First-principles data

According to DFT-r2SCAN, monoclinic Ca₂La₄CoNi₃ [Cm, monoclinic] (+1% (001) biaxial strain) has a distance from calcium to the furthest atom in its first coordination sphere of 3.434 Å and a perpendicular strain ε⊥ along the (001) normal of -1.171 %.
According to DFT-PBEsol, monoclinic Ca₅NbO₆ [C2/m, monoclinic] (+2.4% uniaxial deformation along [100]) has a distance from calcium to the furthest atom in its first coordination sphere of 2.474 Å and a mean lateral strain ε_lat of -0.583 %.